When a (101)-oriented surface of Ca2Pt2Sn intermetallic (C2/c, monoclinic) is calculated with r2SCAN+rVV10, the WF is 3.5 eV.